crystal  space group  case  theory  remark  surface energy γ [J m-2]
Ca2HgZnS4  I-42m  (103) surface  DFT-r2SCAN  -  0.45
CuNbO3  C2/m, monoclinic  (111) facet  DFT-r2SCAN  perhaps lowered by a distortion  0.62
B2DyFe2  I4/mmm, tetragonal  (001) facet  DFT-r2SCAN  -  2.14
BaSc2O2  I4/mmm  (105) surface  r2SCAN+rVV10  perhaps lowered by a distortion  0.79